At the HSE06 with spin-orbit coupling where it matters, over all directions level, SiTeS (space group P2₁/c, No. 14) shows a mean electron mass of 0.71 m_e.

At the HSE06 with spin-orbit coupling where it matters, over all directions level, sulvanite-type Cu₃TaTe₄ shows a mean electron mass of 1.42 m_e.

According to DFT (r2SCAN), MgSeO₄ (space group Imma, No. 74) has a mean electron mass of 0.51 m_e.

At the r2SCAN+rVV10, without spin-orbit coupling, over all directions level, PdS₂ (palladium sulfide) (space group R3̄m, No. 166) shows a mean electron mass of 0.48 m_e.

At the HSE06 with spin-orbit coupling where it matters level, Li2HgSiO4 (space group I-42m) shows a mean electron mass of 0.38 m_e.

At the HSE06 with spin-orbit coupling where it matters, over all directions level, ZnGa2SiN4 (space group I-42m) shows a mean electron mass of 0.27 m_e.

According to r2SCAN+rVV10, without spin-orbit coupling, over all directions, ZrSeS (space group P3m1, No. 156) has a mean electron mass of 0.68 m_e.

According to r2SCAN+rVV10, without spin-orbit coupling, over all directions, CdZnInOF₅ (space group Cmmm, No. 65) has a mean electron mass of 0.38 m_e.

At the HSE06 with spin-orbit coupling where it matters, over all directions level, InSiPS (space group P1, No. 1) shows a mean electron mass of 0.43 m_e.

At the r2SCAN, without spin-orbit coupling, over all directions level, MgHgCd₂S₄ (magnesium mercury cadmium sulfide) (space group I4̄2m, No. 121) shows a mean electron mass of 0.20 m_e.

According to HSE06 with spin-orbit coupling where it matters, over all directions, ScInSe₂ (scandium indium selenide) (space group R3̄m, No. 166) has a mean electron mass of 0.84 m_e.

At the HSE06 with spin-orbit coupling where it matters, over all directions level, Mg4Se3S (space group R3m) shows a mean electron mass of 0.47 m_e.

According to HSE06 with spin-orbit coupling where it matters, over all directions, Cd₂TeS (space group P4̄m2, No. 115) (carriers: both) has a mean electron mass of 0.13 m_e.

According to r2SCAN, without spin-orbit coupling, over all directions, Bi₂WO₆ (bismuth tungsten oxide) (space group Pbcn, No. 60) has a mean electron mass of 2.61 m_e.

According to HSE06 with spin-orbit coupling where it matters, MgGa₂O₄ (magnesium gallium oxide) (space group Pnma, No. 62) (carriers: electrons) has a mean electron mass of 0.30 m_e.

According to HSE06 with spin-orbit coupling where it matters, over all directions, GeSbTe3 (space group R-3) (carriers: both) has a mean electron mass of 0.13 m_e.